Calculated properties

crystal  space group  theory  remark  result
perovskite SrTaO2N  No. 140  r2SCAN + SOC  The undoped crystal's own electrons and holes change the coefficient by 10 μV/K or more up to 10¹⁸ per cm³ at 900 K, and the second set's often at heavier doping and lower temperature too. Those values hang on the gap, and on giving electrons and holes the same relaxation time. r2SCAN usually makes a gap too narrow. HSE06 gives these bands a gap of 1.94 eV  undoped Seebeck coefficient (600 K) 94 μV/K; undoped Seebeck coefficient (900 K) 25 μV/K
Mg6Bi2AsN  No. 225  HSE06 + SOC  -  undoped Seebeck coefficient (300 K) -416 μV/K; undoped Seebeck coefficient (600 K) -192 μV/K; undoped Seebeck coefficient (900 K) -152 μV/K
BaYCuTe2S  Cmcm  HSE06 + SOC  -  undoped Seebeck coefficient (600 K) -170 μV/K; undoped Seebeck coefficient (900 K) -129 μV/K
bismuth indium sulfide BiIn3S4  No. 9  HSE06 + SOC  -  undoped Seebeck coefficient (best conducting, 600 K) -755 μV/K; undoped Seebeck coefficient (best conducting, 900 K) -550 μV/K; undoped Seebeck coefficient (second, 600 K) -629 μV/K; undoped Seebeck coefficient (second, 900 K) -477 μV/K; undoped Seebeck coefficient (third, 600 K) -734 μV/K; undoped Seebeck coefficient (third, 900 K) -540 μV/K